Computed values

formula	case	theory	remark	isotropic component of the aluminum-27 hyperfine interaction [MHz]	²⁷Al anisotropic hyperfine constant b (A∥ = a + 2b) [MHz]
AlN (aluminium nitride)	strontium atom occupying an aluminum lattice site, charge 0, spin 1/2, about Cs symmetry, nucleus: Al with 4 N at 1.87 to 1.90 Å, 4.48 Å from the atom with the most spin, mean of 2 alike	r²SCAN on HSE06 geometries	the isotropic part lacks core polarization	3.53	1.75
sapphire (aluminium oxide)	zinc–zirconium defect pair (Zn_Al–Zr_Al), charge -1, spin 1/2, about C1 symmetry, nucleus: Al with 6 O at 1.78 to 2.01 Å, 3.64 Å from the atom with the most spin	PBEsol on HSE06 geometries	the isotropic part lacks core polarization	38.0	1.28